Simulation summary

## α-Ga2O3 (R-3c) doped with W on 1.56% of the Ga sites (6.5×10²⁰ cm⁻³), periodic array of neutral dopants, at the undoped r2SCAN lattice, no spin-orbit coupling
DFT (r2SCAN) results
remark: not checked against measurements
shift of the valence band edge on doping (aligned at the host's cores): -0.018 eV
spectral weight kept by the valence band edge: 98 %
share of the valence band edge on W: 0.1 %
spin splitting of the valence band edge (minority minus majority): 0.005 eV

## bare cubic TaN(100), distorted, N atom (bonded to N, and to Ta of the surface) of intact adsorbed N2, coverage 0.65 per nm²
RPBE ΔSCF on r2SCAN+rVV10 geometries results
remark: not checked against measurements; the thin slab distorts; the surface is metastable, as it has a lower form; the slab is probably too thin, so it may be 0.4 eV off
core-level N 1s binding-energy shift (relative to N bonded to N in gaseous N2, after adding the adsorbate-free surface's work function): -8.55 eV

## hydroxyl-terminated monoclinic HfO2(-111) with 2.3 terminal and 2.3 bridged OH per nm², band of the O-H stretch of OH bonded to Hf and Zr (one mode per cell) at the reacting site after the step O-H* + ZrCl4 → O-ZrCl3* + HCl, 1.3 nm² cell
rev-vdW-DF2 results
remark: the product may have lower forms
mean length of the stretching bonds: 0.974 Å

## third intermediate in the aqueous cleavage of the Si-N bond of Si(NH2)2(OH)-N(SiH3)2 (a cluster model of silicon nitride) by HF2⁻ with NH4⁺, 3 further explicit waters, etchant at 1 mol/L, its parts already together, associative path; at this point: adduct
B3LYP-D4/C-PCM results
Si-N distance (bond to the leaving group): 1.816 Å

## Al(CH3)2 on EtCp-covered Al/Ni-terminated NiAl(110) (3.0 EtCp per nm²), 1.64 nm² cell
rev-vdW-DF2 results
shortest bond from adsorbate Al to surface Ni: 2.46 Å
shortest bond from adsorbate Al to surface Al: 2.87 Å
longest Al-C bond length within the adsorbate: 2.01 Å
longest C-H bond length within the adsorbate: 1.11 Å

## zinc-blende gallium(III) arsenide [F-43m, #216], B–Mg complex (B_Ga–Mg_Ga), charge -1, Cs symmetry, local vibrational mode: the 2nd highest of 6
RPBE at r2SCAN's lattice results
harmonic wavenumber (64-site cell, one k-point): 518 cm-1

## 2×1 reconstructed Si0.5Ge0.5(100) surface, each dimer atom bearing one H, with Cl substituted for H at a density of 6.5 per square nanometre, recoil ejection of SiCl from the surface, kick along the outward normal to the group SiCl as a whole, which has 3 Si-Ge bonds to the surface and whose Si lies 2.03 Å below the highest atom, 1.22 nm² cell at 0 K, one trajectory after a recoil of 7.543 eV
r2SCAN molecular dynamics results
force pulling the SiCl back (at 12.48 fs): 3.44 eV/Å
force pulling the SiCl back (at 24.47 fs): 4.25 eV/Å
force pulling the SiCl back (at 38.27 fs): 2.31 eV/Å
force pulling the SiCl back (at 59.07 fs): 0.93 eV/Å
force pulling the SiCl back (at 79.01 fs): 0.74 eV/Å
force pulling the SiCl back (at 101.24 fs): 0.68 eV/Å

## HfSiO4 [I41/amd], Y on Hf's site, charge 0, spin 1/2, about C1 symmetry, nucleus: O with 1 Si at 1.66 Å and 2 Hf at 2.11 to 2.82 Å, with the most spin
hybrid DFT (HSE06) results
remark: the defect's images may have set the spin's place
principal ¹⁷O hyperfine value (smallest in size): 35.6 MHz
principal ¹⁷O hyperfine value (middle in size): 36.6 MHz
principal ¹⁷O hyperfine value (largest in size): -236 MHz
core-polarization part of the isotropic ¹⁷O hyperfine coupling: 76.6 MHz

## baddeleyite (zirconium oxide), Pd-for-Zr substitution (Pd_Zr), net spin 1 μB at charge -1 and 0 μB at charge -2, in a metastable form at charge -2
r2SCAN + one-dimensional multiphonon theory with HSE06 coupling results
remark: a lower electronic state was found; the host also self-traps holes; other routes probably dominate; such values missed their lab check badly, and real capture can be far faster
direct multiphonon capture cross-section at 300 K (hole capture at charge -2): 2.5e-22 cm²

## the reaction Al(CH3)3* → Al(CH3)2* + CH3* on Al/Cu-terminated θ-CuAl2(101)
r2SCAN+rVV10//rev-vdW-DF2 results
remark: the same calculation in rev-vdW-DF2 missed its lab check; it probably has a faster way to split
activation barrier from the adsorbed reactant: 0.01 eV
energy of the transition state relative to the gas-phase reactant: -1.07 eV

## interstitial H near the SiO2/Si0.75Ge0.25(110) interface, with the Si0.75Ge0.25 strained to Si, 9.4 Å into the Si0.75Ge0.25 from interface 2, bonded to 1 Ge + 1 Si at charge +1, bonded to 1 Si at charge -1
DFT (r2SCAN) results
remark: one site in one model; a metastable level in HSE06; includes a wider rearrangement of the stack; the same calculation in HSE06 missed its lab check
transition level above valence band of Si0.75Ge0.25 (+1/0): 0.44 eV

## (001)-oriented silicon strained −3.0% in plane, with its 2×1 surface capped by hydrogen, neutral Bi atom on Si's site, 2.22 nm² cell
r2SCAN+rVV10 results
remark: this method missed its lab check; a state is metallic, and so sensitive to the k-mesh
segregation energy from the ninth atomic layer to the second atomic layer (negative if favourable): -0.19 eV
segregation energy from the ninth atomic layer to the third atomic layer (between the dimer rows) (negative if favourable): -0.08 eV
segregation energy from the ninth atomic layer to the third atomic layer (under a dimer row) (negative if favourable): 0.06 eV
segregation energy from the ninth atomic layer to the fourth atomic layer (between the dimer rows) (negative if favourable): -0.14 eV
segregation energy from the ninth atomic layer to the fourth atomic layer (under a dimer row) (negative if favourable): 0.19 eV
segregation energy from the ninth atomic layer to the sixth atomic layer (negative if favourable): 0.01 eV

## bare CoSi2(111), ending in a Si-Co-Si trilayer, ordered monolayer of the carboxylic acid C13H26O2 (R-COOH → RCOO* + ½ H2, R = dodecyl), 4.1 molecules per nm², 2 per cell
rev-vdW-DF2 results
remark: this kind of calculation missed its lab check
monolayer thickness (from the uncoated surface's top atom to the molecules', not counting H): 14.1 Å

## zinc-blende indium(III) phosphide, Cd–vacancy complex (Cd_In–Va_P), charge 0, atom: In with 3 P at 2.61 to 2.67 Å and 1 In at 3.19 Å, 2.1 Å from the defect
PBEsol ΔSCF on r2SCAN geometries results
remark: such values missed their lab check, which had only other elements; one k-point can split like atoms by about 0.3 eV
core-level In 3d binding-energy shift (relative to the perfect crystal): -0.07 eV

## bare GaN(10-10), band of the symmetric C-H stretch of CH3 bonded to Si (the lower in wavenumber of 2 such; one mode per cell) at the reacting site after the step SiMe3(NMe2) → SiMe3* + NMe2*, 1.0 nm² cell
r2SCAN+rVV10 results
remark: not checked against measurements; the product may have lower forms
infrared intensity (per cell, field normal to the surface): 4.1 km/mol

## the reaction HCOOH* → HCOO* + H* on Ru(0001) precovered with 0.6 cymene per nm², 1.59 nm² cell, cymene: p-cymene
harmonic transition-state theory on rev-vdW-DF2 results
remark: this method missed its lab check on clean surfaces' barriers
log10 of the forward rate constant in s⁻¹ (200 °C): 12.3
log10 of the forward rate constant in s⁻¹ (300 °C): 12.5
log10 of the forward rate constant in s⁻¹ (400 °C): 12.6
log10 of the backward rate constant in s⁻¹ (300 °C, per site at unit coverages): 2.6

## an O vacancy near the interface of SiO2 on Si(001) (model 3), 5.6 Å into the amorphous SiO2 from interface 1
HISS results
remark: one site in one model; a metastable level in HSE06; includes a wider rearrangement of the stack; the same calculation in HSE06 missed its lab check
transition level above valence band of Si (+2/+1): 1.35 eV

## interstitial O in loosely packed, low-density amorphous InGaZnO4 (5.24 g/cm³), at a site where it rests at charge 0 as a peroxide ion, with O bonded to Ga at 1.89 Å, Zn at 2.11 Å, and O bonded to Ga at 1.93 Å, Zn at 2.18 Å, Fermi level at the conduction band minimum, against ½O2
hybrid DFT (HSE06) results
remark: a learned potential made the glass; not checked against measurements, and a related check on crystals missed; one site in one model; includes a lasting rearrangement of the glass
formation energy (charge -2): -1.50 eV

## Ge(100)-(2×1), with one H on each dimer atom, after replacing 4.7 H per nm² by Cl, reaction H(surface) + HCl(g) → Cl(surface) + H2(g), 1.28 nm² cell
HSE06//r2SCAN+rVV10 results
remark: r2SCAN+rVV10 missed its lab check on metals
mean reaction energy (from zero up to this coverage): -0.45 eV
mean reaction energy (from 3.1 per nm² up to this coverage): -0.36 eV

## non-crystalline In–Ga–Zn oxide with [In]:[Ga]:[Zn] = 3:2:1, O atom (bonded to 3 In and 1 Zn; 3.59 Å from the defect) at an O vacancy (charge +2; the missing O was bonded to 1 In, 1 Ga and 2 Zn; nearest metals In at 2.2 Å, Zn at 2.3 Å, Ga at 2.5 Å, Zn at 2.6 Å and In at 3.6 Å)
DFT (r2SCAN) results
remark: such values missed their lab check; a learned potential made the glass; includes a lasting rearrangement of the glass
quadrupole coupling C_Q of ¹⁷O: 2.64 MHz
field-gradient asymmetry η: 0.57

## amorphous Ga-Zn oxide (Ga:Zn = 5:1), Ga atom (bonded to 4 O; 3.14 Å from the defect) at an O vacancy with one H 2.2 Å away (charge -1; as H on metal; the missing O was bonded to 2 Ga and 1 Zn; the metals nearest to the vacant site are Ga at 1.6 Å, Ga at 1.7 Å, Zn at 2.4 Å, Ga at 3.0 Å and Ga at 3.1 Å)
DFT (r2SCAN) results
remark: not checked against measurements; a learned potential made the glass; metals trap two of the electrons; without the cell's charged background, about 0.2 eV higher per unit of positive charge; with the core hole its sign may differ
initial-state Ga 1s binding-energy shift (relative to its element's mean in the defect-free film): -0.10 eV
initial-state Ga 1s binding-energy shift (relative to the same atom without the defect): 0.00 eV

## gas-phase MoHF5···AlH3 adduct formed prior to ligand exchange to MoH2F4 and AlH2F, singlet
ωB97M-V//ωB97X-D3(BJ) results
remark: not checked against measurements
enthalpy at 298 K relative to the separated reactants: -28.3 kJ/mol

## bare rutile GeO2(110), etch step *GeBr2 + HBr(g) → *GeBr2-Br + H (on 1 O) (HBr splitting its H-Br bond; once the site has reacted with 2 HBr), 1.07 nm² cell
r2SCAN+rVV10 results
remark: sensitive to the slab's thickness
highest occupied level of the slab (before the step, relative to vacuum): -7.39 eV
lowest unoccupied level of the slab (before the step, relative to vacuum): -5.17 eV
change in the cell's outward dipole (at the transition state, from the surface before the step): -0.31 e Å

## amorphous In-Zn oxide (In:Zn = 5:1), O atom (bonded to 3 In and 1 Zn; 3.27 Å from the defect) at an O vacancy with one H 2.1 Å away (charge -1; as H on metal; the missing O was bonded to 3 In; the metals nearest to the vacant site are In at 1.7 Å, In at 1.8 Å, In at 2.2 Å, In at 3.6 Å and In at 3.9 Å)
LAK on r2SCAN geometries results
remark: such values missed their lab check; a learned potential made the glass; the structure isn't a minimum in HSE06; metals trap two of the electrons, and in HSE06 such forms are almost never as stable as charge +1
quadrupole coupling C_Q of ¹⁷O: 1.84 MHz